1. NiNpMoO6 [P-31c]: r2SCAN+U saturation magnetisation μ_0M_s 0.11 T
2. WPd₃Pt₁₂ [P4/mmm]: r2SCAN meta-GGA ω_p 4.05 eV, √⟨v_F²⟩ 2.76 ×10⁵ m/s, product of resistivity and mean free path 9.97 ×10⁻¹⁶ Ω m², ω_p,min 2.47 eV, maximum plasma energy ħω_p 4.64 eV, figure of merit ρλ along the optimal transport axis 7.91 ×10⁻¹⁶ Ω m²
3. silicon nitride imide (Si₂N₃H) [Cmc2₁]: r2SCAN+SOC r2SCAN-calculated gap including spin-orbit effects 5.63 eV
4. Ca₂Pd₄Sn₃Bi [P4̄m2]: r2SCAN meta-GGA average Bader volume of Ca 15.6 Å^3, average Bader volume of Pd 24.5 Å^3, average Bader volume of Sn 24.6 Å^3, average Bader volume of Bi 27.8 Å^3
5. C₁₃H₁₉ClO₄ [P2₁]: r2SCAN+rVV10 atomic volume 8.7 A^3/atom
6. Rb₃NpGe₂O₈ [C2/m]: HSE06 hybrid DFT calculated minimum direct band gap 3.24 eV
7. EuNi₂Cu₃ [P6/mmm]: r2SCAN meta-GGA bare intraband plasma frequency ħω_p 4.15 eV, smallest principal value of unscreened ħω_p 4.01 eV, plasmonic quality factor −ε_1/ε_2 at 633 nm 0.42, fraction of incident sunlight absorbed by an opaque specimen 36 %, visible transmittance T_vis at a film thickness of 10 nm 29 %, width of the hyperbolic region 0.00 eV
8. NaSrBiO₃ [P2₁/m]: r2SCAN meta-GGA distance between the nearest bismuth and oxygen atoms 2.12 Å, distance between the nearest sodium and oxygen atoms 2.42 Å, distance between the nearest strontium and oxygen atoms 2.50 Å
9. NaHgBr₃ [P1̄]: HSE06 hybrid DFT calculated minimum direct band gap 3.29 eV, calculated band gap in the presence of spin-orbit coupling 3.11 eV, calculated minimum direct band gap with spin-orbit coupling 3.24 eV
10. C₁₀H₁₀F₂N₂O₄ [P2₁]: HSE06 hybrid DFT calculated minimum direct band gap 4.96 eV, calculated band gap in the presence of spin-orbit coupling 4.91 eV
11. Hg₂Mn₂SF₆ [Fd3̄m]: r2SCAN+U maximum spin moment within an atomic sphere 4.27 μ_B, mean spin splitting ⟨ΔE_s⟩ of the filled bands (topmost 1 eV) 0.076 eV, average spin splitting within 1 eV above the conduction band minimum 0.002 eV, energy difference E_non-AM − E_AM between the most stable non-altermagnetic and altermagnetic orders 0.1 meV per magnetic atom
12. Na₄AgAuAs₂ [C2/m]: r2SCAN meta-GGA distance between the nearest gold and arsenic atoms 2.51 Å, distance between the nearest silver and arsenic atoms 2.54 Å, distance between the nearest sodium and arsenic atoms 3.00 Å